Computed values

| Compound | Symmetry | System | Functional | Remark | Result |
|---|---|---|---|---|---|
| Ge3N4 | P31c | -1.6% biaxial strain in the (0001) plane | PBEsol | - | calculated Eg (direct) 2.406 eV |
| monoclinic Cd₄S₂SeTe | Pm | - | PBE+D3(BJ) | doubtful: the gap is so narrow that the bands may be inverted | harmonic average of the effective mass of holes over crystal directions 0.173 m0 |
| monoclinic Nb₂TaP₃ | C2/m | - | WC | doubtful: it includes the strain energy of another functional's geometry | heat of formation -0.66 eV per atom |
| tetragonal AlYLa₂O₆ | P4/mmm | - | MACE-MPA-0 (machine-learned potential) | without LO-TO splitting | ω_max(Γ) 795 1/cm |
| MgCd2ZnS4 | Pm | - | HSE06@PBE | - | calculated E_gap 2.75 eV |
| orthorhombic Cd₆SiGeO₂ | Imm2 | - | PBE | - | DOS near EF (about ±0.2 eV) 0.191 states/eV per atom |
| trigonal Mg₂CaSb₂ | P3̄m1 | - | WC | - | calculated E_gap 0.72 eV |
| trigonal HfSSe | P3m1 | - | r²SCAN | - | calculated E_gap 0.87 eV |